hybrid DFT (HSE06) run on orthorhombic AuGa (space group Pnma, #62) finished: bulk modulus K at the HSE06 level = 99 GPa
r²SCAN+DMFT at 600 K with a fixed double counting, paramagnetic run on orthorhombic Ti3C (space group Immm, #71) finished: calculated paramagnetic-phase band gap from dynamical mean-field theory = 0.0 eV, DMFT mass enhancement = 1.16, DMFT Sommerfeld coefficient per mole of formula units = 9.6 mJ/(mol K²), largest DMFT instantaneous local moment m_inst along the spin quantisation axis = 1.58 Bohr magnetons, maximum persistent local moment μ_loc (one Cartesian component, paramagnetic DMFT) = 0.11 Bohr magnetons
DFT (r2SCAN) run on orthorhombic lanthanum monogermanide (LaGe) (space group Cmcm, #63), (150) surface finished: work function Φ = 2.8 eV
hybrid DFT (HSE06) run on orthorhombic AgInTeSe (space group I2_12_12_1, #24) finished: calculated smallest direct gap = 0.95 eV, calculated band gap with SOC = 0.77 eV
an optimally tuned hybrid (PBE-based) run on tetragonal MgBeSi2P4 (space group I-4, #82) finished: calculated direct–fundamental bandgap difference (optimally tuned hybrid functional) = 0.00 eV, tuned short-range Fock exchange fraction α = 24.6 %, second central moment of the Wannier function used in the tuning procedure = 2.75 Å²
r²SCAN+U run on triclinic NiV2Te2O10 (space group P-1, #2) finished: largest local moment = 1.69 Bohr magnetons, magnetic polarization J = 0.00 T, lowest energy among non-FM spin configurations, referenced to FM = -3 meV per magnetic atom
r²SCAN+U run on monoclinic manganese orthoarsenate (Mn3(AsO4)2) (space group P2_1/c, #14), (10-1) surface finished: surface energy σ = 0.6 J/m^2
DFT (PBEsol) run on Cd2Ge2Sb3N (space group C2), (100) surface finished: surface energy σ = 0.5 J/m^2